- triclinic Ag2As4Ba4Mn2O17 in No. 1: r²SCAN+U electron effective mass in a direction tilted 13 degrees from the a axis 5.8 m0, electron effective mass at 14° from the b axis 11 m0
- monoclinic C12H9Cl2CuN3S in No. 9: r²SCAN+rVV10 electron effective mass along a direction 12° from [10−1] 7.2 m0, electron effective mass along b 8.8 m0, electron effective mass along a direction 5° from [101] 16 m0
- C12H8CdN2O3S2 in P-1: r²SCAN+rVV10 effective mass of electrons at an angle of 16° to the crystallographic c axis 1.3 m0, electron effective mass in a direction tilted 10 degrees from the a axis 5.5 m0, electron effective mass at 3° from the normal to the ac plane 23 m0
- rhombohedral HfNiO6Tl2 in No. 146: r²SCAN+U m_e* in the ab plane 0.29 m0, electron effective mass along c 0.35 m0